DFT results

crystal; case; method; remark; log10 of the reaction probability per collision from the gas (300 °C, if the layer doesn't block it)
reaction Ir(EtCp)(chd)* → Ir(EtCp)* + chd* on Ir(211) precovered with 5.5 H per nm²; 1.82 nm² cell, chd: 1,3-cyclohexadiene; harmonic transition-state theory on rev-vdW-DF2; "this method missed its lab check on clean surfaces' barriers; DFT didn't follow the whole path; the saddle is mainly another motion than the bond's breaking; may be too fast, as any rise to the separated fragments isn't counted"; 0.0
reaction HF* → F* + H* on Ru/Si-terminated CsCl-type RuSi(110) precovered with 14.4 F per nm²; 0.97 nm² cell; harmonic transition-state theory on optB88-vdW//rev-vdW-DF2; "the same calculation in rev-vdW-DF2 missed its lab check on clean surfaces' barriers; the layer has a lower arrangement that the search missed; the surface itself rearranges; counts from the reactant's rearranged layer; the search may have missed a lower arrangement of the layer; may include a further rebuilding of the surface; the layer is metastable"; -12.9